Q: What does PBEsol give for BaBi<sub>5</sub> in Immm (remark: doubtful: it relaxed to a cell whose proportions differ from the given one's by over 8%)?
A: The Debye temperature from elastic constants is 121.2 K.